Computed values

Q: What does DFT-PBEsol give for Nb2WCN2 [Amm2] (+4.5% shear strain between [010] and [001])?
A: The density of electronic states g(E) within roughly 0.2 eV on either side of the Fermi level is 0.175 states/eV per atom, the E(ε) − E(0) is 13.33 meV per atom and the shear stress τ is 9.153 GPa.

Q: What does r²SCAN+SOC give for LaPtP [P6̄m2]?
A: The density of electronic states g(E) within roughly 0.2 eV on either side of the Fermi level is 0.392 states/eV per atom and the average electron speed at the Fermi level is 3.177 10⁵ m/s.

Q: What does DFT-PBEsol give for Hf₃ZrCN₃ [Pmm2] (remark: doubtful: the k-mesh, or the interpolation on it, may be too coarse)?
A: The density of electronic states g(E) within roughly 0.2 eV on either side of the Fermi level is 0.290 states/eV per atom.

Task: estimate the BLYP result for TiTa₂Si₂ [P4/mbm].
Answer: density of electronic states g(E) within roughly 0.2 eV on either side of the Fermi level 0.316 states/eV per atom